Computed values

4 ML MoSe2 with layer sequence (AbA)(BcB)(CaC)(BcB), stacking listed bottom to top, anions in uppercase; HSE06 on r2SCAN+rVV10 geometries (remark: not checked against measurements); V_2 − V_1 (mean electrostatic potential at each layer's atoms, layers numbered from the bottom) -38.8 mV; V_3 − V_2 (mean electrostatic potential at each layer's atoms, layers numbered from the bottom) -46.3 mV; V_4 − V_3 (mean electrostatic potential at each layer's atoms, layers numbered from the bottom) 36.9 mV
van der Waals stack of 3 WSe2 monolayers arranged as AbA CaC AcA, stacking listed bottom to top, anions in uppercase; DFT (LDA) (remark: not checked against measurements); V_2 − V_1 (mean electrostatic potential at each layer's atoms, layers numbered from the bottom) 76.4 mV; V_3 − V_2 (mean electrostatic potential at each layer's atoms, layers numbered from the bottom) -12.2 mV
4-layer stack of GaSe in AbbA BccB CaaC AbbA stacking, stacking listed bottom to top, anions in uppercase; rev-vdW-DF2 with spin-orbit coupling (remark: not checked against measurements); V_2 − V_1 (mean electrostatic potential at each layer's atoms, layers numbered from the bottom) -12.1 mV; V_3 − V_2 (mean electrostatic potential at each layer's atoms, layers numbered from the bottom) -23.7 mV; V_4 − V_3 (mean electrostatic potential at each layer's atoms, layers numbered from the bottom) -36.6 mV
a 6-layer stack of BN in Ab Bc Ca Ab Bc Ca stacking, sites lettered from the bottom, anions in capitals; r2SCAN+rVV10 (remark: not checked against measurements); V_2 − V_1 (mean electrostatic potential at each layer's atoms, layers numbered from the bottom) 143.3 mV; areal density of electrons transferred upward from layer 1 to layer 2 -3.27 ×10¹² cm⁻²; V_3 − V_2 (mean electrostatic potential at each layer's atoms, layers numbered from the bottom) 126.5 mV; areal density of electrons transferred upward from layer 2 to layer 3 -3.22 ×10¹² cm⁻²; V_4 − V_3 (mean electrostatic potential at each layer's atoms, layers numbered from the bottom) 125.0 mV; areal density of electrons transferred upward from layer 3 to layer 4 -3.23 ×10¹² cm⁻²
a 5-layer stack of WS2 in AbA CaC AcA BaB AbA stacking, sites lettered from the bottom, anions in capitals; HSE06 on r2SCAN+rVV10 geometries (remark: not checked against measurements); V_2 − V_1 (mean electrostatic potential at each layer's atoms, layers numbered from the bottom) 54.3 mV; V_3 − V_2 (mean electrostatic potential at each layer's atoms, layers numbered from the bottom) 0.5 mV; V_4 − V_3 (mean electrostatic potential at each layer's atoms, layers numbered from the bottom) 49.2 mV; V_5 − V_4 (mean electrostatic potential at each layer's atoms, layers numbered from the bottom) -6.4 mV
5-layer stack of MoS2 in AbA CaC AbA BcB CbC stacking, stacking listed bottom to top, anions in uppercase; DFT (LDA) (remark: not checked against measurements); V_2 − V_1 (mean electrostatic potential at each layer's atoms, layers numbered from the bottom) 94.4 mV; V_3 − V_2 (mean electrostatic potential at each layer's atoms, layers numbered from the bottom) -81.2 mV; V_4 − V_3 (mean electrostatic potential at each layer's atoms, layers numbered from the bottom) -83.1 mV; V_5 − V_4 (mean electrostatic potential at each layer's atoms, layers numbered from the bottom) -15.4 mV
a 4-layer stack of H-MoTe2 in AbA CaC AcA CaC stacking, sites lettered from the bottom, anions in capitals; r2SCAN+rVV10 (remark: not checked against measurements); V_2 − V_1 (mean electrostatic potential at each layer's atoms, layers numbered from the bottom) 56.0 mV; areal density of electrons transferred upward from layer 1 to layer 2 -1.66 ×10¹² cm⁻²; V_3 − V_2 (mean electrostatic potential at each layer's atoms, layers numbered from the bottom) 1.3 mV; areal density of electrons transferred upward from layer 2 to layer 3 -0.03 ×10¹² cm⁻²; V_4 − V_3 (mean electrostatic potential at each layer's atoms, layers numbered from the bottom) -6.7 mV; areal density of electrons transferred upward from layer 3 to layer 4 0.12 ×10¹² cm⁻²
4-layer stack of InSe in AbbA CaaC AbbA BaaB stacking, stacking listed bottom to top, anions in uppercase; rev-vdW-DF2 with spin-orbit coupling (remark: not checked against measurements); V_2 − V_1 (mean electrostatic potential at each layer's atoms, layers numbered from the bottom) 31.7 mV; V_3 − V_2 (mean electrostatic potential at each layer's atoms, layers numbered from the bottom) -13.3 mV; V_4 − V_3 (mean electrostatic potential at each layer's atoms, layers numbered from the bottom) -20.8 mV
a stack of α-In2Se3-type In2S3 (fourfold side down), α-In2Se3-type In2S3 (fourfold side up) and α-In2Se3-type In2S3 (fourfold side down) (bottom to top) in AbBcA BaCcB CaAbC stacking, sites lettered from the bottom, anions in capitals; r2SCAN+rVV10 (remark: not checked against measurements); V_2 − V_1 (mean electrostatic potential at each layer's atoms, layers numbered from the bottom) 4.5 mV; areal density of electrons transferred upward from layer 1 to layer 2 -0.30 ×10¹² cm⁻²; V_3 − V_2 (mean electrostatic potential at each layer's atoms, layers numbered from the bottom) 7.8 mV; areal density of electrons transferred upward from layer 2 to layer 3 -0.01 ×10¹² cm⁻²
stack of α-In2Se3-type Ga2Se3 (fourfold side down), α-In2Se3-type Ga2Se3 (fourfold side down) and α-In2Se3-type Ga2Se3 (fourfold side up) (bottom to top) in AbBcA BaAcB AcBbA stacking, stacking listed bottom to top, anions in uppercase; optB86b-vdW (remark: not checked against measurements; rough, as the gap is nearly or fully closed); V_2 − V_1 (mean electrostatic potential at each layer's atoms, layers numbered from the bottom) -885.1 mV; V_3 − V_2 (mean electrostatic potential at each layer's atoms, layers numbered from the bottom) 27.1 mV